Simulation summary

At the DFT (r2SCAN) level, PaC [Fm-3m] shows a protactinium 6d density of states at the Fermi energy per eV per protactinium atom of 0.38, a protactinium 5f density of states at the Fermi energy per eV per protactinium atom of 0.88 and a carbon 2p density of states at the Fermi energy per eV per carbon atom of 0.23.

According to r²SCAN+U, Cr₉(PO₄)₈ [#2] has a chromium 3d density of states at the Fermi energy per eV per chromium atom of 1.04, a phosphorus 3p density of states at the Fermi energy per eV per phosphorus atom of 0.008 and an oxygen 2p density of states at the Fermi energy per eV per oxygen atom of 0.055.